First-principles data

## monoclinic Tl3Y2NpS6 (space group C2/m, no. 12)
r²SCAN+rVV10 results
net magnetization: 0.0 Bohr magnetons per atom

## Bi2MnRhO8 (space group Cmmm)
r²SCAN results
net magnetization: 0.0 Bohr magnetons per atom

## orthorhombic Ce4RuPt3 (space group Pmm2, no. 25)
r²SCAN results
net magnetization: 0.4 Bohr magnetons per atom

## orthorhombic Pd2MnSi (space group Cmcm, no. 63)
r²SCAN results
net magnetization: 1.1 Bohr magnetons per atom

## Cs3CeBi2Se6 (space group C2/m)
r²SCAN+rVV10 results
net magnetization: 0.1 Bohr magnetons per atom

## tetragonal Y8BiSb5 (space group I-4, no. 82)
r²SCAN+rVV10 results
net magnetization: 0.4 Bohr magnetons per atom

## LaNi10Si2 (space group Immm)
r²SCAN results
net magnetization: 0.1 Bohr magnetons per atom

## trigonal AgNiGaF6 (space group P-31c, no. 163)
r²SCAN+U results
net magnetization: 0.2 Bohr magnetons per atom

## tetragonal CuRuO4 (space group I41/a, no. 88)
r²SCAN+U+rVV10 results
net magnetization: 0.0 Bohr magnetons per atom

## Li4TaO4 (space group I4/m)
r²SCAN results
net magnetization: 0.0 Bohr magnetons per atom

## orthorhombic Ti5Sn2Sb (space group Pbam, no. 55)
r²SCAN results
net magnetization: 0.1 Bohr magnetons per atom

## TlGe2VBr8 (space group P-3)
r²SCAN+U+rVV10 results
net magnetization: 0.0 Bohr magnetons per atom

## Cs2WBr2Cl4 (space group I4/mmm)
r²SCAN+U+rVV10 results
net magnetization: 0.0 Bohr magnetons per atom

## monoclinic Co7(TeO3)4Br6 (space group C2/c, no. 15)
r²SCAN+U results
net magnetization: 0.1 Bohr magnetons per atom

## monoclinic Na3Cr2TiSe6 (space group C2/m, no. 12)
r²SCAN results
net magnetization: 0.6 Bohr magnetons per atom

## cubic Rb2NpCl6 (space group Fm-3m, no. 225)
r²SCAN+rVV10 results
net magnetization: 0.3 Bohr magnetons per atom

## hexagonal ScCo6As4 (space group P-6m2, no. 187)
r²SCAN results
net magnetization: 0.0 Bohr magnetons per atom

## tetragonal YSc2Ga (space group P4/mmm, no. 123)
r²SCAN results
net magnetization: 0.1 Bohr magnetons per atom

## hexagonal Fe7B3 (space group P63mc, no. 186)
r²SCAN results
net magnetization: 1.6 Bohr magnetons per atom

## tetragonal Ca10Si6F (space group I-42m, no. 121)
r²SCAN results
net magnetization: 0.1 Bohr magnetons per atom

## monoclinic Na2PbNpS4 (space group P2/m, no. 10)
r²SCAN results
net magnetization: 0.0 Bohr magnetons per atom

## monoclinic Li3Fe2(AsO4)3 (space group P21/c, no. 14)
r²SCAN+U results
net magnetization: 0.0 Bohr magnetons per atom

## monoclinic KAgPu2Cl8 (space group P2/m, no. 10)
r²SCAN+U results
net magnetization: 0.0 Bohr magnetons per atom

## HfMnCu4 (space group F-43m)
r²SCAN results
net magnetization: 0.7 Bohr magnetons per atom